{"formula": "perovskite neodymium scandate", "case": "neutral V_{O} defect, O-rich", "xc": "r²SCAN", "defect formation energy [eV]": 6.9}
{"formula": "BaAg5", "sg": "P6/mmm", "case": "neutral Ba vacancy, Ba-rich", "xc": "r²SCAN", "defect formation energy [eV]": 2.2}
{"formula": "BaSrFe4O8", "sg": "P-31m", "case": "neutral O vacancy, O-rich", "xc": "r²SCAN+U", "defect formation energy [eV]": 3.2}
{"formula": "Sr₂AlO₄", "sg": "I4/mmm", "case": "neutral V_{O} defect, O-rich", "xc": "r²SCAN", "defect formation energy [eV]": -0.1}
{"formula": "LiDyO₂", "sg": "Pnma", "case": "neutral V_{O} defect, O-rich", "xc": "r²SCAN", "defect formation energy [eV]": 7.2}
{"formula": "wakefieldite (yttrium orthovanadate)", "case": "neutral Vac_{Y} defect, Y-rich", "xc": "r²SCAN", "defect formation energy [eV]": 16.1}
{"formula": "bismuth oxytelluride", "sg": "I4/mmm", "case": "neutral V_{O} defect, O-rich", "xc": "r²SCAN", "defect formation energy [eV]": 3.4}
{"formula": "Pr₃AlN", "sg": "Pm3̄m", "case": "neutral V_{N} defect, N-rich", "xc": "r²SCAN", "defect formation energy [eV]": 3.9}
{"formula": "barium tetratitanate", "sg": "Pmmn", "case": "neutral V_{Ti} defect, Ti-rich", "xc": "r²SCAN", "defect formation energy [eV]": 12.2}
{"formula": "Na4CoO3", "sg": "Cc", "case": "neutral O vacancy, O-rich", "xc": "r²SCAN+U", "defect formation energy [eV]": 4.5}
{"formula": "AgCuHgSiS₄", "sg": "I4̄", "case": "neutral V_{Cu} defect, Cu-rich", "xc": "r²SCAN", "defect formation energy [eV]": 0.7}
{"formula": "Ho2HfPt9", "sg": "P4/mmm", "case": "neutral Hf vacancy, Hf-rich", "xc": "r²SCAN", "defect formation energy [eV]": 5.9}
{"formula": "NaCa₃VN₄", "sg": "P1̄", "case": "neutral Vac_{N} defect, N-rich", "xc": "r²SCAN", "defect formation energy [eV]": 3.3}
{"formula": "YIrO₄", "sg": "P2₁/c", "case": "neutral V_{O} defect, O-rich", "xc": "r²SCAN", "defect formation energy [eV]": 2.3}
{"formula": "UZrN₂", "sg": "R3̄m", "case": "neutral V_{N} defect, N-rich", "xc": "r²SCAN", "defect formation energy [eV]": 4.5}
{"formula": "ScRh₄In₃", "sg": "I4/mmm", "case": "neutral V_{In} defect, In-rich", "xc": "DFT-LDA", "defect formation energy [eV]": 2.1}
{"formula": "Cd₄TeSe₂S", "sg": "I4̄2m", "case": "neutral V_{Cd} defect, Cd-rich", "xc": "r²SCAN+rVV10", "defect formation energy [eV]": 3.3}
{"formula": "Cr₅Al₂C₃", "sg": "R3̄m", "case": "neutral V_{Al} defect, Al-rich", "xc": "r²SCAN", "defect formation energy [eV]": 2.5}
{"formula": "TlGeS₂", "sg": "Pnma", "case": "neutral V_{S} defect, S-rich", "xc": "r²SCAN", "defect formation energy [eV]": 1.2}
{"formula": "Zr8N7", "sg": "C2/m", "case": "neutral N vacancy, N-rich", "xc": "r²SCAN", "defect formation energy [eV]": 3.7}
{"formula": "CuSi₂P₃", "sg": "Cc", "case": "neutral V_{Cu} defect, Cu-rich", "xc": "r²SCAN", "defect formation energy [eV]": 1.4}
{"formula": "La₃Rh₄Si₄", "sg": "Immm", "case": "neutral V_{La} defect, La-rich", "xc": "r²SCAN", "defect formation energy [eV]": 4.2}
{"formula": "Pb₃TiO₅", "sg": "P2₁", "case": "neutral V_{O} defect, O-rich", "xc": "r²SCAN+rVV10", "defect formation energy [eV]": 3.6}
{"formula": "Pt₂HfSi", "sg": "Cmcm", "case": "neutral V_{Hf} defect, Hf-rich", "xc": "r²SCAN", "defect formation energy [eV]": 2.9}
{"formula": "BaYCuTe₃", "sg": "Cmcm", "case": "neutral V_{Cu} defect, Cu-rich", "xc": "r²SCAN+rVV10", "defect formation energy [eV]": 0.4}
{"formula": "LaRhGe₂", "sg": "Cmcm", "case": "neutral V_{La} defect, La-rich", "xc": "r²SCAN", "defect formation energy [eV]": 4.9}
{"formula": "K₂NiP₂", "sg": "Cmcm", "case": "neutral V_{Ni} defect, Ni-rich", "xc": "r²SCAN", "defect formation energy [eV]": 1.4}
{"formula": "imiterite (Ag₂HgS₂)", "case": "neutral V_{Ag} defect, Ag-rich", "xc": "r²SCAN+rVV10", "defect formation energy [eV]": 1.1}
{"formula": "LaAu2Ga2", "sg": "P4/nmm", "case": "neutral Ga vacancy, Ga-rich", "xc": "r²SCAN", "defect formation energy [eV]": 1.4}
{"formula": "LiLaBi₂", "sg": "P4/nmm", "case": "neutral V_{Bi} defect, Bi-rich", "xc": "r²SCAN+rVV10", "defect formation energy [eV]": 1.1}
{"formula": "Li₄V₅O₁₀", "sg": "P1̄", "case": "neutral Vac_{O} defect, O-rich", "xc": "r²SCAN+U", "defect formation energy [eV]": 5.4}
{"formula": "HgCd₄Te₅", "sg": "I4̄", "case": "neutral V_{Cd} defect, Cd-rich", "xc": "r²SCAN+rVV10", "defect formation energy [eV]": 2.6}